## polar Pca2₁ phase of Hf$_{0.5}$Zr$_{0.5}$O$_2$ with 12.5 cat.% La and compensating vacancies on 3.12% of O sites, in-plane cell vectors of the polar phase's (111) plane scaled by +2% biaxial strain, own orientation of lowest energy, one special quasi-random Hf$_{14}$Zr$_{14}$La$_4$O$_{62}$ cell
r²SCAN+rVV10 results
remark: the best-oriented polar phase is strongly distorted
effective coordination number around O: 3.2
d$_{mean}$(O), bond length: 2.153 Å

## Ga-doped, O-deficient tetragonal Hf$_{0.75}$Zr$_{0.25}$O$_2$ (P42/nmc) with Ga on 12.5% of cation sites and compensating vacancies on 3.12% of O sites, zero external stress, random alloy modelled by one Hf$_{21}$Zr$_7$Ga$_4$O$_{62}$ SQS
r²SCAN+rVV10 results
remark: the tetragonal cell is distorted, and is tetragonal only on average
effective coordination number around O: 3.2
d$_{mean}$(O), bond length: 2.102 Å

## Sr/Nb co-substituted ZrO$_2$ (monoclinic, P21/c) with cation fractions of 3.12% and 6.25%, respectively, zero external stress, random alloy modelled by one Zr$_{29}$Nb$_2$SrO$_{64}$ SQS
r²SCAN+rVV10 results
effective coordination number around O: 3.4
d$_{mean}$(O), bond length: 2.137 Å

## antipolar orthorhombic (Pbca) Hf0.25Zr0.75O2 with Ga on 6.25% of the cation sites and compensating vacancies on 1.56% of the O sites, stress-free, one quasi-random Zr23Hf7Ga2O63 cell
r²SCAN+rVV10 results
effective coordination number around O: 3.4
d$_{mean}$(O), bond length: 2.129 Å

## Ca-substituted Pbca Hf$_{0.25}$Zr$_{0.75}$O$_2$ (antipolar orthorhombic), Ca/(all cations) = 6.25%, compensating O vacancy site fraction = 3.12%, zero external stress, random alloy modelled by one Zr$_{23}$Hf$_7$Ca$_2$O$_{62}$ SQS
r²SCAN+rVV10 results
effective coordination number around O: 3.4
d$_{mean}$(O), bond length: 2.141 Å

## Gd-substituted Pbca Hf$_{0.25}$Zr$_{0.75}$O$_2$ (antipolar orthorhombic), Gd/(all cations) = 6.25%, compensating O vacancy site fraction = 1.56%, zero external stress, random alloy modelled by one Zr$_{23}$Hf$_7$Gd$_2$O$_{63}$ SQS
r²SCAN+rVV10 results
effective coordination number around O: 3.4
d$_{mean}$(O), bond length: 2.147 Å

## polar Pca2₁ phase of Hf$_{0.5}$Zr$_{0.5}$O$_2$ with 6.25 cat.% Na and compensating vacancies on 4.69% of O sites, zero external stress, random alloy modelled by one Hf$_{15}$Zr$_{15}$Na$_2$O$_{61}$ SQS
r²SCAN+rVV10 results
effective coordination number around O: 3.3
d$_{mean}$(O), bond length: 2.132 Å

## P42/nmc ZrO$_2$ containing 6.25 cation% La, 6.25 cation% Sc and compensating vacancies on 3.12% of O sites, zero external stress, random alloy modelled by one Zr$_{28}$La$_2$Sc$_2$O$_{62}$ SQS
r²SCAN+rVV10 results
remark: the tetragonal cell is distorted, and is tetragonal only on average
effective coordination number around O: 3.4
d$_{mean}$(O), bond length: 2.157 Å